Computed values

[r²SCAN] orthorhombic W₃NbC₂N₂ in Pmm2, biaxially strained by -1% in the (001) plane: unit-cell parameter a = 2.898 angstrom, b lattice parameter = 5.630 angstrom, c = 5.082 angstrom, mass per unit volume = 13.95 g/cm3, average distance from each atom to its closest neighbor = 2.172 angstrom, minimum distance from C to its nearest neighbors = 2.146 angstrom
[PBE+D3(BJ)] AuBiH4 in Cmmm: average DOS within approximately ±0.2 eV of the Fermi level = 0.218 states/eV per atom
[r²SCAN] rhombohedral Al₃In₂Sc₂N₇ in R3m, biaxially strained by -1% in the (0001) plane: unit-cell parameter a = 3.053 angstrom, c = 53.37 angstrom, mass per unit volume = 5.763 g/cm3, average distance from each atom to its closest neighbor = 2.144 angstrom, minimum distance from N to its nearest neighbors = 2.077 angstrom, maximum first-shell N–neighbour separation r_max = 2.285 angstrom
[AM05] orthorhombic Ti₂LaKO₆ in Amm2: calculated lowest direct band-gap energy E_dir = 2.167 eV
[r²SCAN] cubic LiRbSe in F4̄3m: effective mass of electrons = 0.33 m₀
[PET-MAD-S 1.6 (machine-learned potential)] SrLaCuO4 in I4mm, -1.5% biaxial strain in the (001) plane: average volume per atom = 12.9 Å3/atom
[PBEsol] tetragonal PtSi (platinum silicide) in P4/nmm: density of states at the Fermi level = 0.119 states/eV per atom
[MACE-MPA-0 (machine-learned potential)] tetragonal Bi₂O₂Se (bismuth oxyselenide) in I4/mmm, under biaxial strain of +1.6% in the (001) plane, other dimensions fixed: frequency of the lowest Γ-point optical mode (negative values denote imaginary frequencies) = -44.21 cm⁻¹
[MACE-MPA-0 (machine-learned potential)] tetragonal Ti₂HF in P4̄m2 (remark: doubtful: it relaxed to a cell whose proportions differ from the given one's by over 8%; without LO-TO splitting): ω_max(Γ) = 1323 cm⁻¹
[PBEsol] hexagonal Sn₄Cu₃Au in P6̄m2: unit-cell parameter a = 4.176 angstrom, c = 20.46 angstrom, mass per unit volume = 9.268 g/cm3, average distance from each atom to its closest neighbor = 2.604 angstrom, minimum distance from Au to its nearest neighbors = 2.647 angstrom, maximum first-shell Au–neighbour separation r_max = 2.813 angstrom
[Stillinger-Weber (force field)] cubic Hg₄Se₃S in P4̄3m, biaxially strained by +1.2% in the (001) plane: E_strained − E_unstrained = 1.588 meV/atom, direction-averaged in-plane stress σip (positive for tension) = 0.768 GPa
[PBEsol] cubic AlTi₃Co₄ in Im3̄m: average DOS within approximately ±0.2 eV of the Fermi level = 0.849 states/eV per atom, DOS spin polarization near EF = 25.93 %, maximum site-projected spin moment = 0.554 Bohr magnetons